First-principles data

alpha-PtTi was studied in LAK, where its density of states within about 0.2 eV of the Fermi energy equals 0.828 states/eV per atom and its mean carrier speed at the Fermi energy equals 3.657 10⁵ m/s.